formula; space group; system; functional; remark; lattice thermal conductivity κL at 200 K [W m-1 K-1]; lattice thermal conductivity κL at 400 K [W m-1 K-1]; lattice thermal conductivity κL at 600 K [W m-1 K-1]
corundum (aluminum(III) oxide); -; La substituting for Al (LaAl), charge state 0, optimized geometry with off-center La, 1E20 defects/cc, directional average; r²SCAN + T-matrix and Boltzmann transport; "this method missed its lab check; may not be converged in the phonon mesh"; 40.8; 20.0; 14.0
magnesium monoxide; Fm-3m, No. 225; Co substituting for Mg (CoMg), charge state +1, free-carrier scattering neglected, defect concentration 1 × 10²⁰ cm⁻³; HSE06 (partly with r²SCAN force constants) + T-matrix and Boltzmann transport; "the same calculation in r2SCAN missed its lab check on dopants that give free carriers; the defect's scattering is probably a little low"; 74.0; 35.5; 22.7
C; Fd-3m; Mo on C's site, neutral, 2 unpaired electrons, 1e20 defects/cm³; HSE06 (partly with r²SCAN force constants) + T-matrix and Boltzmann transport; "the same calculation in r2SCAN missed its lab check; leaves out scattering by the defect's spin or reorientation; from a small supercell, whose images affect the defect strongly"; 707; 474; 429
bixbyite diindium trioxide; -; Al substituting for In (AlIn), In(S6) site, q = +2, without phonon-carrier scattering, n_def = 1e20 cm⁻³; HSE06 (partly with r²SCAN force constants) + T-matrix and Boltzmann transport; "the same calculation in r2SCAN missed its lab check on dopants that give free carriers; the defect's scattering is probably a little low; rough, as an atom is too loosely held to be harmonic"; 9.90; 6.08; 4.62
boron nitride; F-43m, No. 216; boron vacancies, charge state -3, free-carrier scattering neglected, defect concentration 1 × 10²⁰ cm⁻³; HSE06 (partly with r²SCAN force constants) + T-matrix and Boltzmann transport; "the same calculation in r2SCAN missed its lab check on dopants that give free carriers; the defect's scattering is probably a little low; a lower structure may have been missed; this charge state may not be the stable one"; 965; 364; 279
zinc blende gallium monoarsenide; F-43m, No. 216; Fe substituting for Ga (FeGa), neutral charge state, spin moment 5 μB, defect density 1×10²⁰ cm⁻³; r²SCAN + T-matrix and Boltzmann transport; "this method missed its lab check; leaves out scattering by the defect's spin or reorientation; the change in the bonds probably reaches beyond the atoms calculated"; 54.1; 26.8; 17.4
ZnInGaO4; R3m; W on Zn's site, ordered model, charge +4, no free-carrier scattering, 1e20 defects/cm³, averaged over directions; HSE06 (partly with r²SCAN force constants) + T-matrix and Boltzmann transport; "the same calculation in r2SCAN missed its lab check on dopants that give free carriers; the defect's scattering is probably a little low; the real, disordered material conducts heat much less well"; 23.0; 11.9; 8.27
beta-carborundum; -; silicon vacancies, charge state +2, free-carrier scattering neglected, defect concentration 1 × 10²⁰ cm⁻³; r²SCAN + T-matrix and Boltzmann transport; "this method missed its lab check on dopants that give free carriers; the defect's scattering is probably a little low; may not be converged in the phonon mesh; the change in the bonds probably reaches beyond the atoms calculated; rough, as its electronic state depends on the k-points; a lower structure may have been missed; this charge state may not be the stable one"; 254; 153; 113
w-aluminium nitride; -; Mo substituting for Al (MoAl), direction-averaged, q = +3, n_def = 1e20 cm⁻³, carrier-phonon scattering not included; PBEsol (partly with r²SCAN force constants) + T-matrix and Boltzmann transport; "the same calculation in r2SCAN missed its lab check on dopants that give free carriers; the defect's scattering is probably a little low; from a small supercell, whose images affect the defect strongly"; 152; 87.5; 65.0
cassiterite (tin(IV) oxide); -; Zr substituting for Sn (ZrSn), direction-averaged, at a neutral defect density of 1e20 cm^-3; PBEsol (partly with r²SCAN force constants) + T-matrix and Boltzmann transport; the same calculation in r2SCAN missed its lab check; 57.7; 25.5; 16.2
beta-gallium sesquioxide; C2/m, No. 12; B substituting for Ga (BGa), neutral, B off-center at the tetrahedral Ga site, defect concentration 1 × 10²⁰ cm⁻³, directionally averaged; r²SCAN + T-matrix and Boltzmann transport; this method missed its lab check; 25.1; 12.0; 8.01
monoclinic HfO2; P21/c; C on Hf's site, neutral, C relaxed off the site, like an interstitial beside a vacancy, 1e20 defects/cm³, averaged over directions; r²SCAN + T-matrix and Boltzmann transport; "this method missed its lab check; the host's anharmonic force constants fit less well than usual"; 13.1; 7.48; 5.42
zincite (zinc monoxide); -; oxygen vacancies, direction-averaged, q = +2, n_def = 1e20 cm⁻³, carrier-phonon scattering not included; r²SCAN + T-matrix and Boltzmann transport; "this method missed its lab check on dopants that give free carriers; the defect's scattering is probably a little low; a lower structure may have been missed; this charge state may not be the stable one"; 38.7; 21.2; 14.4
zinc blende GeSi; -; H interstitial defect (H_{i}), ordered model, q = -1, n_def = 1×10²⁰ cm⁻³, without phonon-carrier scattering; HSE06 (partly with r²SCAN force constants) + T-matrix and Boltzmann transport; "the same calculation in r2SCAN missed its lab check on dopants that give free carriers; from a small supercell, whose images affect the defect strongly; the real, disordered material conducts heat much less well"; 122; 66.8; 47.4
diamond-cubic germanium; Fd-3m, No. 227; substitutional Ti atom (TiGe), defect conc. 1E20/cm³, charge 0; r²SCAN + T-matrix and Boltzmann transport; this method missed its lab check; 47.6; 27.5; 19.5
cubic BAs; F-43m; S on As's site, charge +1, no free-carrier scattering, 1e20 defects/cm³; PBEsol (partly with r²SCAN force constants) + T-matrix and Boltzmann transport; the same calculation in r2SCAN missed its lab check on dopants that give free carriers; 342; 204; 153
cubic gallium monophosphide; -; S substituting for P (SP), charge state +1, free-carrier scattering neglected, defect concentration 1 × 10²⁰ cm⁻³; HSE06 (partly with r²SCAN force constants) + T-matrix and Boltzmann transport; "the same calculation in r2SCAN missed its lab check on dopants that give free carriers; the defect's scattering is probably a little low"; 134; 64.2; 41.1
cubic aluminium arsenide; -; Co substituting for Al (CoAl), 1 × 10^20 defects per cm^3, each with charge -1 and 3 unpaired electrons, no phonon scattering by free carriers; r²SCAN + T-matrix and Boltzmann transport; "this method missed its lab check on dopants that give free carriers; the defect's scattering is probably a little low; leaves out scattering by the defect's spin or reorientation"; 87.1; 46.6; 31.3
wurtzite gallium mononitride; -; Mn substituting for Ga (MnGa), 1 × 10^20 defects per cm^3, each with charge -1 and 5 unpaired electrons, no scattering by free carriers, mean over crystal directions; r²SCAN + T-matrix and Boltzmann transport; "this method missed its lab check on dopants that give free carriers; the defect's scattering is probably a little low; leaves out scattering by the defect's spin or reorientation"; 262; 128; 86.3
diamond cubic elemental silicon; Fd-3m, No. 227; substitutional Se atom (SeSi), charge state +2, free-carrier scattering neglected, defect concentration 1 × 10²⁰ cm⁻³; HSE06 (partly with r²SCAN force constants) + T-matrix and Boltzmann transport; "the same calculation in r2SCAN missed its lab check on dopants that give free carriers; from a small supercell, whose images affect the defect strongly"; 141; 72.4; 49.9
α-beryllium monoxide; -; H interstitial defect (H_{i}), direction-averaged, q = +1, n_def = 1e20 cm⁻³, carrier-phonon scattering not included; HSE06 (partly with r²SCAN force constants) + T-matrix and Boltzmann transport; "the same calculation in r2SCAN missed its lab check on dopants that give free carriers; the defect's scattering is probably a little low; rough, as an atom is too loosely held to be harmonic"; 247; 143; 102
zinc blende indium monophosphide; F-43m, No. 216; Sb substituting for In (SbIn), defect conc. 1E20/cm³, charge 0; PBEsol (partly with r²SCAN force constants) + T-matrix and Boltzmann transport; "the same calculation in r2SCAN missed its lab check; from a small supercell, whose images affect the defect strongly; the force constants are rough"; 20.5; 12.2; 8.49
wurtzite indium mononitride; -; nitrogen vacancies, direction-averaged, q = +3, n_def = 1e20 cm⁻³, carrier-phonon scattering not included; HSE06 (partly with r²SCAN force constants) + T-matrix and Boltzmann transport; "the same calculation in r2SCAN missed its lab check on dopants that give free carriers; the defect's scattering is probably a little low; a lower structure may have been missed; this charge state may not be the stable one"; 58.2; 36.1; 26.9
cubic gallium(III) antimonide; -; B substituting for Ga (BGa), defect conc. 1E20/cm³, charge 0; HSE06 (partly with r²SCAN force constants) + T-matrix and Boltzmann transport; the same calculation in r2SCAN missed its lab check; 41.0; 22.2; 14.8